Simulation summary

Rh$_2$Ti$_2$V$_2$N$_3$ in P$\bar{3}$m1 by r2SCAN meta-GGA => rigidity modulus 123 GPa, Young's modulus 313 GPa
Sn3O4 in P21/c by r2SCAN+rVV10 => rigidity modulus 35 GPa, Young's modulus 81 GPa